First-principles data

Crystal; Symmetry; Functional; Bulk elastic modulus [GPa]
TiMo2Pt; No. 216; MACE-MPA-0 (machine-learned potential); 234
Ti3Ni2Ag3; P-62m; PBEsol; 145